Computed values

B20 nickel monosilicide (P2$_1$3, No. 198), Al substitutional on Si, site fraction 1/16 | r2SCAN+rVV10 (remark: doubtful: the average over energy may be far from the value at the Fermi level itself, and can even change the other way) | density of states within about 0.4 eV of the Fermi level: 0.302 states/eV per atom
Mn$_3$Fe$_4$ (R3, No. 146) | HSE12s | density of states within about 0.4 eV of the Fermi level: 0.410 states/eV per atom | spin polarisation near the Fermi level: -46.04 % | largest spin moment on one atom: 3.807 μB
ZrAuAl$_2$ (P4/mmm, No. 123) | HSE06 | density of states within about 0.4 eV of the Fermi level: 0.335 states/eV per atom
Sc$_4$RuRh$_2$Sn (R$\bar{3}$m, No. 166), neutral Sc antisite on the Ru site, 32-site supercell | LDA | density of states within about 0.4 eV of the Fermi level: 0.707 states/eV per atom